First-principles data

When MnFe4 (Fmmm, #69) is calculated with LDA, the DOS within ~0.2 eV of EF is 1.082 states/eV per atom, the spin polarisation of the electronic states near the Fermi level is 40.38 % and the largest atomic spin magnetic moment is 2.161 Bohr magnetons.